Simulation summary

substitutional S at a top-layer Al site of the Al-terminated NiAl(100) surface was studied in rev-vdW-DF2 (remark: metastable, as the impurity lies over 1 eV lower away from the site), where its S height above the topmost atoms of the clean surface equals -0.18 Å, its distance of S from the ideal lattice position equals 0.18 Å, its shortest S–Ni distance equals 2.30 Å, its shortest S–Al distance equals 2.70 Å, its q_Bader(S) equals -0.77 e and its maximal displacement magnitude among host atoms equals 0.11 Å.

Within rev-vdW-DF2, subsurface S interstitial in TiN(100) (1.4 sulfur atoms per nm², in the most stable of the sites lying 2.15 to 4.3 Å under the surface) (remark: a host atom moved far off its site; metastable, as a structure with a displaced host atom lies over 1 eV lower) is found to have a S height above the topmost atoms of the clean surface of -4.03 Å, a shortest S–N distance of 1.66 Å, a shortest S–Ti distance of 2.21 Å and a q_Bader(S) of -0.49 e.

Within rev-vdW-DF2, subsurface interstitial S under the Nb(110) surface (1.6 S atoms/nm², most stable site 2.15 to 4.3 Å deep) is found to have a S height above the topmost atoms of the clean surface of -3.32 Å, a shortest S–Nb distance of 2.26 Å and a q_Bader(S) of -1.43 e.